Computed values

According to HISS, Al2GaP3Ge3S3 (P31m) (remark: doubtful: it includes the strain energy of another functional's geometry) has a ΔH_mix relative to AlPGeS (P3m1) and GaPGeS (P3m1) of -2.579 meV atom⁻¹.